[r2SCAN] rhodium oxide (Rh2O3) (space group R-3c): electronic band gap at the r2SCAN level without SOC = 0.98 eV [measured: optical gap = 1.22 eV (corundum, 298 K, indirect, reflectance)]
[r2SCAN] LiVRhGa (space group F-43m): electronic band gap at the r2SCAN level without SOC = 0.37 eV
[r2SCAN] strontium scandium phosphide (Sr3ScP3) (space group Pnma): electronic band gap at the r2SCAN level without SOC = 1.58 eV
[r2SCAN] scandium indium selenide (ScInSe2) (space group R-3m): electronic band gap at the r2SCAN level without SOC = 0.26 eV
[r2SCAN] magnesium zirconium oxide (MgZrO3) (space group R3c): electronic band gap at the r2SCAN level without SOC = 5.31 eV
[r2SCAN] Ba2CaMg2O16Si4Sr3 (space group Pm): electronic band gap at the r2SCAN level without SOC = 5.75 eV
[r2SCAN] CsRbUO4 (space group I4mm): electronic band gap at the r2SCAN level without SOC = 2.11 eV
[r2SCAN] BaO6TeTi (space group P312): electronic band gap at the r2SCAN level without SOC = 2.96 eV
[r2SCAN] AgFO2Sr2 (space group R-3m): electronic band gap at the r2SCAN level without SOC = 2.97 eV
[r2SCAN] La2NTeF (space group I-4m2): electronic band gap at the r2SCAN level without SOC = 2.19 eV
[r2SCAN] AsF5Tl2 (space group Cmcm): electronic band gap at the r2SCAN level without SOC = 4.00 eV
[r2SCAN] cesium protactinium chloride (Cs3PaCl8) (space group I-42m): electronic band gap at the r2SCAN level without SOC = 2.02 eV
[r2SCAN] francium lanthanum silver sulfide (FrLa2AgS4) (space group Cmcm): electronic band gap at the r2SCAN level without SOC = 1.79 eV
[r2SCAN] cesium barium zinc bromide (CsBaZnBr5) (space group C2/c): electronic band gap at the r2SCAN level without SOC = 4.45 eV
[r2SCAN] SrCa4(PO4)3F (space group P63): electronic band gap at the r2SCAN level without SOC = 6.40 eV
[r2SCAN] CuScSe2 (space group P21/c): electronic band gap at the r2SCAN level without SOC = 0.90 eV
[r2SCAN] cadmium beryllium bromide (CdBeBr4) (space group P-42c): electronic band gap at the r2SCAN level without SOC = 3.63 eV
[r2SCAN] Ba3Hf2S7 (space group Cmmm): electronic band gap at the r2SCAN level without SOC = 0.94 eV
[r2SCAN] beryllium aluminum selenide (BeAl2Se4) (space group I-4): electronic band gap at the r2SCAN level without SOC = 2.94 eV
[r2SCAN] indium aluminum fluoride (In3AlF6) (space group Fm-3m): electronic band gap at the r2SCAN level without SOC = 2.53 eV
[r2SCAN] CsZn2(BO3)Cl2 (space group R32): electronic band gap at the r2SCAN level without SOC = 4.40 eV
[r2SCAN] RbSbSnTe3 (space group P21/m): electronic band gap at the r2SCAN level without SOC = 0.85 eV
[r2SCAN] Ag2BaSeSiTe3 (space group Cm): electronic band gap at the r2SCAN level without SOC = 0.57 eV
[r2SCAN] Cl2Cs2F2Hg (space group I4/mmm): electronic band gap at the r2SCAN level without SOC = 2.75 eV
[r2SCAN] potassium hafnium fluoride (K2HfF6) (space group Fm-3m): electronic band gap at the r2SCAN level without SOC = 8.07 eV
[r2SCAN] C8H6Cl2O2 (space group P-1): electronic band gap at the r2SCAN level without SOC = 3.57 eV
[r2SCAN] C12H16N2O4 (space group P21/c): electronic band gap at the r2SCAN level without SOC = 3.44 eV
[r2SCAN] C8H10O4 (space group P-1): electronic band gap at the r2SCAN level without SOC = 2.55 eV
[r2SCAN] strontium titanium vanadium oxide (SrTiV2O8) (space group P-3m1): electronic band gap at the r2SCAN level without SOC = 2.67 eV
[r2SCAN] B2BaF8 (space group C2/m): electronic band gap at the r2SCAN level without SOC = 9.16 eV
[r2SCAN] Tl(NO3)3·3H2O (space group R-3): electronic band gap at the r2SCAN level without SOC = 2.90 eV
[r2SCAN] AcH2NO5 (space group P21): electronic band gap at the r2SCAN level without SOC = 3.82 eV